Simulation summary

| Formula | Case | Method | Longest bond length from Ta to hydroxide [Å] |
|---|---|---|---|
| aqueous [TaO(C2H4NO2)2(OH)2]⁻ ion | pentagonal bipyramidal, singlet, ligand bound by 2 amine N and 2 carboxyl O; ligand, in any protonation state: glycinate | B3LYP-D4/C-PCM with no outer waters | 2.101 |